Formula	Space group	Case	Functional	Remark	Result	measured
cubic perovskite BaMoO₃	Pm3̄m, cubic	-3% uniaxial strain along [111], other dimensions held	r2SCAN	-	lowest optical phonon at the zone centre (negative if imaginary) 147.8 cm⁻¹	-
CoPdCu	Imm2	-	EAM (force field)	-	lowest optical phonon at the zone centre (negative if imaginary) 129.3 cm⁻¹	-
trigonal MgO	P3m1, trigonal	-	r2SCAN	-	lowest optical phonon at the zone centre (negative if imaginary) 87.95 cm⁻¹; mean electronic relative permittivity 2.830; long-wavelength refractive index (mean over directions) 1.682; birefringence (extraordinary less ordinary index) 0.014	MgO (Fm-3m): electronic permittivity 2.95 (square of refractive index), refractive index 1.74 (mean index)
NaCdIrH6	F-43m	-	PET-OMat-S (machine-learned potential)	-	lowest optical phonon at the zone centre (negative if imaginary) 54.03 cm⁻¹	-
tetragonal Cu₃In	I4/mmm, tetragonal	-	PBEsol	-	lowest optical phonon at the zone centre (negative if imaginary) 107.1 cm⁻¹; resistivity from phonons at 300 K (in the basal plane) 4.090 μΩ cm; resistivity from phonons at 300 K (along c) 4.657 μΩ cm; electron-phonon coupling constant λ 0.292; electrons' mean free path at 300 K 18.42 nm	-
Cu2Sb-type MnAlGe	-	at 5 GPa	r2SCAN	-	lowest optical phonon at the zone centre (negative if imaginary) 127.9 cm⁻¹	-
CaScLi2Ga2	P-3m1	+4.5% biaxial strain in the (0001) plane	r2SCAN	-	lowest optical phonon at the zone centre (negative if imaginary) 67.57 cm⁻¹	-
tetragonal Cs₂RhClBr₅	I4mm, tetragonal	-	PET-OMat-S (machine-learned potential)	-	lowest optical phonon at the zone centre (negative if imaginary) 32.56 cm⁻¹	-
tetragonal CuHg₂BS₄	I4̄, tetragonal	-0.75% uniaxial strain along [100]	r2SCAN	-	lowest optical phonon at the zone centre (negative if imaginary) 34.56 cm⁻¹	-
monoclinic Ca₂SbN₃	C2/c, monoclinic	-	PET-OMat-S+D3(BJ) (machine-learned potential)	-	lowest optical phonon at the zone centre (negative if imaginary) 126.3 cm⁻¹	-
trigonal InSiS₃	P3̄1m, trigonal	+1% biaxial strain in the (0001) plane	r2SCAN+D3(BJ)	-	lowest optical phonon at the zone centre (negative if imaginary) 57.35 cm⁻¹	-
rhombohedral BaLa₂Mn	R3m, rhombohedral	-	MACE-MPA-0 (machine-learned potential)	-	lowest optical phonon at the zone centre (negative if imaginary) 23.20 cm⁻¹	-
hexagonal YScO₃	P6₃/mmc, hexagonal	-	PBEsol	-	lowest optical phonon at the zone centre (negative if imaginary) 89.64 cm⁻¹; mean electronic relative permittivity 4.304; long-wavelength refractive index (mean over directions) 2.075; birefringence (extraordinary less ordinary index) 0.021	-
tetragonal In₂GaAlS₄	I4̄, tetragonal	-	LDA	-	lowest optical phonon at the zone centre (negative if imaginary) 42.61 cm⁻¹	-
rhombohedral Sc₂MgO₄	R3m, rhombohedral	-	r2SCAN+D3(BJ)-ATM	-	lowest optical phonon at the zone centre (negative if imaginary) 115.5 cm⁻¹; mean electronic relative permittivity 3.807; long-wavelength refractive index (mean over directions) 1.951; birefringence (extraordinary less ordinary index) -0.061	-
Zr2Ge	I4/mcm	-	HSE06	-	lowest optical phonon at the zone centre (negative if imaginary) 128.5 cm⁻¹	-
tetragonal Au₄BP	P4/mmm, tetragonal	-	SevenNet-l3i5 (machine-learned potential)	-	lowest optical phonon at the zone centre (negative if imaginary) -91.38 cm⁻¹	-
tetragonal MgSc₂Pd₃	P4/mmm, tetragonal	+3.6% uniaxial strain along [110], other dimensions held	PET-OMat-S (machine-learned potential)	-	lowest optical phonon at the zone centre (negative if imaginary) 67.14 cm⁻¹	-
SnHg4Se2Te3	Cm	-	PET-MAD-S 1.6 (machine-learned potential)	-	lowest optical phonon at the zone centre (negative if imaginary) -37.01 cm⁻¹	-
orthorhombic Nb₄Mo₃Ni	Pmmm, orthorhombic	-	HSE06	-	lowest optical phonon at the zone centre (negative if imaginary) 92.21 cm⁻¹	-
tetragonal CoPt₂Sn	P4/mmm, tetragonal	-	HSE06	not the ground state; doubtful: the run may have ended in a false, metastable or unconverged electronic or spin state	lowest optical phonon at the zone centre (negative if imaginary) 68.11 cm⁻¹	-
cubic Cs₂PdH₆	Fm3̄m, cubic	-	LDA	-	lowest optical phonon at the zone centre (negative if imaginary) 61.12 cm⁻¹; mean electronic relative permittivity 3.059; long-wavelength refractive index (mean over directions) 1.749; birefringence (extraordinary less ordinary index) 0.000	-
tetragonal Mo₄N₃	I4/mmm, tetragonal	on the lattice of Nb4N3	PBEsol	-	lowest optical phonon at the zone centre (negative if imaginary) -287.4 cm⁻¹	-
orthorhombic HfZrCoNi	Amm2, orthorhombic	-	SevenNet-0 (machine-learned potential)	-	lowest optical phonon at the zone centre (negative if imaginary) 84.08 cm⁻¹	-